- Mo₂SeSTe₂, two-dimensional (2D) nanosheet: PBEsol (remark: doubtful: the cell and its end members may not have kept one structure) ΔE<sub>mix</sub> vs. isostructural 2D MoSeTe and 2D MoSTe -2.821 meV/atom